Simulation summary

formula, space group, case, functional, remark, energy of formation [eV]
Al5PSb4, #82, "neutral vacancy on the aluminum sublattice (next to 1 P and 3 Sb), 40 atoms per supercell, pure elements as reference", PBEsol+D3(BJ), doubtful: it includes the strain energy of another functional's geometry, 2.99
Ge3Sn, #160, "neutral tin self-interstitial, 32-atom supercell, Ge-rich conditions", r2SCAN+rVV10, -, 2.76
AgCa2Ge3Zn4, #115, "neutral vacancy on the germanium sublattice (4-fold site), 30 atoms per supercell, pure elements as reference", LDA, doubtful: it includes the strain energy of another functional's geometry, 2.15
Pt2Cu5Ge, Pbam, "neutral Cu-on-Pt antisite, 32-atom cell, from the pure elements", optB88-vdW, doubtful: it includes the strain energy of another functional's geometry, 0.61
HfInRu2, #123, "neutral vacancy on the hafnium sublattice, 32 atoms per supercell, pure elements as reference", HSE06, doubtful: it includes the strain energy of another functional's geometry, 5.96
La2MgZn, #225, "neutral zinc antisite on the magnesium site, 32 atoms per supercell, pure elements as reference", HSE06, doubtful: it includes the strain energy of another functional's geometry, -0.52
MoSi, #129, "neutral boron at an interstitial site, 32-atom supercell, Mo-rich conditions", SG4, doubtful: it includes the strain energy of another functional's geometry, 0.89
Ag2Cu3Al2, R3m, "neutral C interstitial, 28-atom cell, from the pure elements", r2SCAN, -, 1.72
barium titanate, #12, "neutral hydrogen at an interstitial site, 30 atoms per supercell, pure elements as reference", MS0, doubtful: it includes the strain energy of another functional's geometry, 0.85
CaIrSn, #157, "neutral vacancy on the iridium sublattice (next to 3 Ca and 6 Sn), 27 atoms per supercell, pure elements as reference", PBEsol, -, 1.52
Zr6TiC7, R-3m, "neutral N interstitial, 42-atom cell, from the pure elements", HSE06, doubtful: it includes the strain energy of another functional's geometry, 1.92
Bi2I2STe, -, "neutral sulfur antisite on the tellurium site in a sheet, 36 atoms per supercell, pure elements as reference", PET-OMat-S (machine-learned potential), -, -0.22
Ge2IrPd, #31, "neutral germanium antisite on the palladium site, 32 atoms per supercell, pure elements as reference", PBEsol, -, 2.34
AlF6MnTl, #149, "neutral oxygen at an interstitial site, 27 atoms per supercell, pure elements as reference", r2SCAN, -, 0.88
LaRuRhAs2, I-4m2, "neutral La vacancy, 25-atom cell, from the pure elements", r2SCAN-L, doubtful: it includes the strain energy of another functional's geometry, 3.08
Al3GaIn3N7, #160, "neutral vacancy on the aluminum sublattice (site 2 of 3), 42 atoms per supercell, pure elements as reference", r2SCAN, -, 8.22
AsNb4Ni, #124, "neutral vacancy on the arsenic sublattice, 24 atoms per supercell, pure elements as reference", PBEsol, -, 2.10
Nb6PtGe, Pm-3, "neutral Pt vacancy, 32-atom cell, from the pure elements", rMS-RPBEl, doubtful: it includes the strain energy of another functional's geometry, 4.85
CaSnSr2Te4, #10, "neutral vacancy on the calcium sublattice, 32 atoms per supercell, pure elements as reference", vdW-DF2, -, 5.21
CGe2Si3, #20, "neutral vacancy on the silicon sublattice (next to 1 C), 24 atoms per supercell, pure elements as reference", LDA, doubtful: it includes the strain energy of another functional's geometry, 2.54
dinickel germanide, #189, "neutral vacancy on the germanium sublattice (site 1 of 2), 27-atom supercell, Ge-rich conditions", optB88-vdW, doubtful: it includes the strain energy of another functional's geometry, 1.43
AgCaInY, #216, "neutral silver antisite on the calcium site, 32 atoms per supercell, pure elements as reference", HSE06, doubtful: it includes the strain energy of another functional's geometry, 0.95
HfS8Sn2Zr, #12, "neutral hafnium self-interstitial, 24 atoms per supercell, pure elements as reference", revTPSS, doubtful: it includes the strain energy of another functional's geometry, -3.72
BiGe3Sc8Te4, #166, "neutral germanium antisite on the tellurium site (site 2 of 2), 32 atoms per supercell, pure elements as reference", LDA, doubtful: it includes the strain energy of another functional's geometry, 2.15
AgCl3Cs, #139, "neutral carbon at an interstitial site, 40 atoms per supercell, pure elements as reference", r2SCAN+SOC, doubtful: it includes the strain energy of another functional's geometry, 3.28
HfO6PtSr2, #12, "neutral oxygen self-interstitial, 30 atoms per supercell, pure elements as reference", HSE06, -, 1.67
Al2As7In5, #119, "neutral indium antisite on the aluminum site, 28 atoms per supercell, pure elements as reference", PBEsol, -, 0.43
La2Fe2GeSi, P4mm, "neutral Fe interstitial, 24-atom cell, from the pure elements", PET-OMat-S (machine-learned potential), -, 1.87
SbSc5Te5, #2, "neutral vacancy on the tellurium sublattice (site 1 of 3), 33 atoms per supercell, pure elements as reference", LDA, doubtful: it includes the strain energy of another functional's geometry, 3.55
CoFe2Ge, #123, "neutral vacancy on the iron sublattice, 32 atoms per supercell, pure elements as reference", PET-OMat-S (machine-learned potential), -, 1.09
InCrS3, -, "neutral Cr-on-In antisite in a sheet, 20-atom cell, from the pure elements", r2SCAN+rVV10, -, -0.42
Mg2Pt3Si, R-3m, "neutral Mg vacancy, 24-atom cell, from the pure elements", PET-OMat-S (machine-learned potential), -, 1.62